Simulation summary

Task: estimate the DFT (LDA) result for a (001) film of Ba3Pd3Cu (about 15 Å thick (on the ordered crystal's own axes), with Pt for the outermost Pd).
Answer: calculated electronic band gap 0.00 eV

Task: estimate the r2SCAN+SOC result for a (010)-oriented surface of Mg2Y3Au3Zn [Amm2] (19.5 Å thick) (remark: doubtful: it includes the strain energy of another functional's geometry).
Answer: specific surface energy 1.37 J m⁻²

Q: What does DFT-HSE06 give for a (100)-oriented surface of Hf2WTiO8 [Imm2] (10.0 Å thick) (remark: doubtful: it includes the strain energy of another functional's geometry)?
A: The specific surface energy is 0.94 J m⁻².

Q: What does DFT-HSE06 give for a (110)-oriented surface of Pt4Au5 [I4/mmm] (18.1 Å thick)?
A: The calculated electronic band gap is 0.00 eV.

Q: What does DFT-r2SCAN give for a (010)-oriented surface of Sr2PdAuIn4 [Amm2] (11.4 Å thick) (remark: doubtful)?
A: The density of states N(E) averaged over approximately E_F ± 0.2 eV is 0.521 states/eV per atom.

Q: What does DFT-r2SCAN give for ScCo2Sn [P4/mmm]?
A: The net spin moment is 0.25 Bohr magnetons per atom.
Experimentally, ScCo2Sn (Fm-3m) has a saturation moment per atom of 0.255 μB (at 4.2 or 5 K).

Task: estimate the DFT-r2SCAN result for VMnNiGa [F-43m] (remark: doubtful: a missing or small moment may come from starting with too little spin, or none).
Answer: mixing enthalpy with respect to Fm-3m VMn2Ga and Fm-3m VNi2Ga 164.2 meV per atom

Q: What does r2SCAN+rVV10 give for a (100)-oriented surface of Ni2PtF8 [C2/m] (9.2 Å thick) (remark: not the ground state; doubtful: it includes the strain energy of another functional's geometry)?
A: The specific surface energy is 0.70 J m⁻².

Task: estimate the DFT (LDA) result for Al3GaP2As2 [P-1].
Answer: hole conductivity effective mass (directional harmonic mean) 0.343 m_e

Q: What does DFT-r2SCAN give for a (110)-oriented surface of TaVW4 [P4/mmm] (8.9 Å thick)?
A: The WF is 4.78 eV.

Task: estimate the DFT-HSE06 result for a (010)-oriented surface of Ga3Al2N2P3 [Cm] (3.6 Å thick).
Answer: calculated direct gap E_g,dir 3.237 eV

Q: What does DFT-PBEsol give for In3Al2As3Sb2 [Imm2]?
A: The formation energy from the elements is -0.17 eV/atom.

Task: estimate the DFT-PBEsol result for Ca4GeSe5 [I4].
Answer: calculated widest DOS gap near the Fermi level E_F 1.895 eV and calculated energy gap between occupied and unoccupied states 1.895 eV

Task: estimate the DFT-r2SCAN result for a (111)-oriented surface of pyrite-type rhodium dioxide (8.3 Å thick).
Answer: average nearest-neighbour interatomic distance 1.945 Å, slab thickness d between the centres of the outermost atoms 7.472 Å and minimum distance between any two atoms 1.905 Å

Task: estimate the PET-MAD-S 1.6 (machine-learned potential) result for a neutral interstitial hydrogen atom in Ag3In7Sn2 [P3m1] (36-atom supercell, referenced to the pure elements).
Answer: E_f 0.80 eV

Task: estimate the DFT-HSE06 result for a neutral interstitial oxygen atom in Y2InAlN4 [Pm] (32-site supercell).
Answer: calculated widest DOS gap near the Fermi level E_F 2.243 eV and calculated energy gap between occupied and unoccupied states 2.243 eV